Calculated properties

- Bi₃S₆Sb [R3m]: SevenNet-0+D3(BJ) (machine-learned potential) (remark: without LO-TO splitting) highest optical phonon frequency at Γ 262 cm-1
- AlIn₂PSb₂ [C2/m]: PBE mean atomic volume 26.7 Å³/atom